compound; space group; system; functional; electron affinity (EA) [eV]; experimental value
β-GaSe; -; (0001)-oriented surface, terminated by Se over Ga, from the bulk band edges; HSE06; 3.65; GaSe (phase not stated): electron affinity 3.35 eV
ScNiSr₃O₆; C2/c, #15; (11-1)-oriented surface, terminated by 2 Sr over O, from the bulk band edges; r2SCAN+U; 2.23; -